Calculations on MgPt2Ag (P4/mmm) with r2SCAN meta-GGA yield an electric field gradient Vzz at Mg of -0.79 ×10²¹ V/m², an EFG asymmetry parameter η at the Mg site of 0.00, a modulus of the magnesium nuclear quadrupole coupling e²Qq/h of 3.80 MHz, a highest NQR transition frequency for Mg of 1.14 MHz, an electric field gradient Vzz at Ag of -6.67 ×10²¹ V/m² and an EFG asymmetry parameter η at the Ag site of 0.00.